DFT results

rev-vdW-DF2 gives acetone adsorbed on bare CoSi2(111), ending in a Si-Co-Si trilayer (molecular adsorbate, areal density 0.91 nm⁻²) (remark: a bond of the surface opens) a minimum O-Si distance between adsorbate O and surface Si of 1.69 angstrom. rev-vdW-DF2 predicts that CH3CH(CH3)O adsorbed on Si-terminated C54-TiSi2(111) has a nearest surface Si distance from adsorbate O of 1.71 angstrom, a nearest surface Ti distance from adsorbate O of 2.23 angstrom, a longest intra-adsorbate C-C bond length of 1.52 angstrom and a r(C–O) within the adsorbate of 1.48 angstrom.